Within r²SCAN, Ba3Sn2Ge4 [C2/m] is found to have a DOS at the Fermi level of 0.061 per eV per atom.

Within r2SCAN+rVV10, Ca2LaSb2 [P-3m1] is found to have a DOS at the Fermi level of 0.68 per eV per atom.

Pr2Zn3Ge6 [Cmcm] was studied in r²SCAN, where its DOS at the Fermi level equals 0.20 per eV per atom.

Within r²SCAN, Y2CoIrAl4 [Amm2] is found to have a DOS at the Fermi level of 0.66 per eV per atom.

Within r²SCAN, Nb5Mo4Rh [P4/mmm] is found to have a DOS at the Fermi level of 0.58 per eV per atom.

CaAuGa3 [I4mm] was studied in r²SCAN, where its DOS at the Fermi level equals 0.33 per eV per atom.

Within r²SCAN, PtAu2Sn4 [C2/m] is found to have a DOS at the Fermi level of 0.33 per eV per atom.

Within r²SCAN, Y2Fe3Al9 [C2/c] is found to have a DOS at the Fermi level of 0.43 per eV per atom.

Within r²SCAN, ScCoPdZn [F-43m] is found to have a DOS at the Fermi level of 0.35 per eV per atom.

Within r²SCAN, Ti2SnN [R3m] is found to have a DOS at the Fermi level of 0.54 per eV per atom.

MgZrAu2 [P4/mmm] was studied in r²SCAN, where its DOS at the Fermi level equals 0.48 per eV per atom.

KTi6S8 [P-3] was studied in r²SCAN, where its DOS at the Fermi level equals 0.44 per eV per atom.